Simulation summary

- ordered HfS1.6Se0.4, neutral selenium vacancy (V_Se) in a sheet, 30-atom cell: GGA-PBEsol (remark: doubtful: the moment doesn't fit the electron count, so bands are partly filled on this k-mesh) M_tot per cell 0.667 μB, highest spin magnetic moment among all atomic sites 0.062 μB